Calculated properties

Q: What does r²SCAN give for La2NiRhZn4 in Amm2, orthorhombic (remark: metallic, and in good metals electrons carry most of the heat)?
A: The bulk over shear modulus is 2.94, the longitudinal sound speed is 3.90 km/s, the transverse sound speed is 1.88 km/s, the mean sound speed is 2.12 km/s, the Debye temperature is 236 K and the minimum lattice thermal conductivity is 0.60 W/(m K).

Task: estimate the r²SCAN result for ordered Hf0.5Zr0.5Pd in Amm2, orthorhombic (remark: metallic, and in good metals electrons carry most of the heat).
Answer: bulk over shear modulus 4.10, longitudinal sound speed 4.36 km/s, transverse sound speed 1.87 km/s, mean sound speed 2.11 km/s, Debye temperature 237 K and minimum lattice thermal conductivity 0.64 W/(m K)

Task: estimate the r²SCAN result for BiNiTe in Pmn21 (remark: metallic, and in good metals electrons carry most of the heat).
Answer: bulk over shear modulus 2.15, longitudinal sound speed 3.73 km/s, transverse sound speed 2.00 km/s, mean sound speed 2.23 km/s, Debye temperature 232 K and minimum lattice thermal conductivity 0.53 W/(m K)

Q: What does r²SCAN give for CrPd2Pt8 in C2/m, monoclinic (remark: metallic, and in good metals electrons carry most of the heat)?
A: The bulk over shear modulus is 3.27, the longitudinal sound speed is 4.30 km/s, the transverse sound speed is 2.00 km/s, the mean sound speed is 2.26 km/s, the Debye temperature is 272 K and the minimum lattice thermal conductivity is 0.76 W/(m K).

Task: estimate the r²SCAN result for LiTaF6 in R-3, rhombohedral.
Answer: bulk over shear modulus 0.66, longitudinal sound speed 2.84 km/s, transverse sound speed 2.01 km/s, mean sound speed 2.18 km/s, Debye temperature 274 K and minimum lattice thermal conductivity 0.68 W/(m K)

Q: What does r²SCAN give for SrNiIn2 in Cmcm (remark: metallic, and in good metals electrons carry most of the heat)?
A: The bulk over shear modulus is 2.77, the longitudinal sound speed is 3.63 km/s, the transverse sound speed is 1.79 km/s, the mean sound speed is 2.01 km/s, the Debye temperature is 205 K and the minimum lattice thermal conductivity is 0.47 W/(m K).

Q: What does r²SCAN give for Ba2Ti11O24 in P1, triclinic?
A: The bulk over shear modulus is 2.46, the longitudinal sound speed is 6.70 km/s, the transverse sound speed is 3.44 km/s, the mean sound speed is 3.85 km/s, the Debye temperature is 499 K and the minimum lattice thermal conductivity is 1.4 W/(m K).

Task: estimate the r²SCAN result for ordered YNi2As0.5P1.5 in P-4m2, tetragonal (remark: metallic, and in good metals electrons carry most of the heat).
Answer: bulk over shear modulus 2.35, longitudinal sound speed 5.96 km/s, transverse sound speed 3.11 km/s, mean sound speed 3.48 km/s, Debye temperature 424 K and minimum lattice thermal conductivity 1.1 W/(m K)

Q: What does r²SCAN give for Mn(O2)2 in P2/m (remark: metallic, and in good metals electrons carry most of the heat)?
A: The bulk over shear modulus is 1.51, the longitudinal sound speed is 5.92 km/s, the transverse sound speed is 3.51 km/s, the mean sound speed is 3.88 km/s, the Debye temperature is 530 K and the minimum lattice thermal conductivity is 1.5 W/(m K).

Q: What does r²SCAN give for Ta4MnFe3 in P4/mmm, tetragonal (remark: metallic, and in good metals electrons carry most of the heat)?
A: The bulk over shear modulus is 2.33, the longitudinal sound speed is 5.05 km/s, the transverse sound speed is 2.64 km/s, the mean sound speed is 2.95 km/s, the Debye temperature is 362 K and the minimum lattice thermal conductivity is 0.98 W/(m K).

Q: What does r²SCAN give for LiBiPd2O4 in P4/nmm?
A: The bulk over shear modulus is 2.72, the longitudinal sound speed is 4.00 km/s, the transverse sound speed is 1.99 km/s, the mean sound speed is 2.23 km/s, the Debye temperature is 282 K and the minimum lattice thermal conductivity is 0.80 W/(m K).

Q: What does r²SCAN give for Er3Pt2Ga9 in Immm, orthorhombic (remark: metallic, and in good metals electrons carry most of the heat)?
A: The bulk over shear modulus is 1.71, the longitudinal sound speed is 4.24 km/s, the transverse sound speed is 2.43 km/s, the mean sound speed is 2.70 km/s, the Debye temperature is 307 K and the minimum lattice thermal conductivity is 0.74 W/(m K).